Within r2SCAN with HSE06 band edges, the S<sub>i</sub> defect in orthorhombic perovskite CaZrS<sub>3</sub> (in the growth that favours it most) is found to have a formation energy at the VBM for charge state +6 of -0.32 eV, a formation energy at the VBM for charge state +3 of 0.10 eV, a formation energy at the VBM for charge state +2 of 0.27 eV, a formation energy at the VBM for charge state 0 of 1.43 eV and a formation energy at the VBM for charge state -2 of 5.30 eV.